Calculated properties

| Formula | Space group | Case | Theory | Remark | Highest saddle-point energy along the Ir diffusion path relative to bulk Ir [eV] |
|---|---|---|---|---|---|
| Hf (hafnium) | No. 194 | migration of the iridium interstitial | RPBE on r2SCAN geometries | not checked against measurements; a lower path may be missing | 1.21 |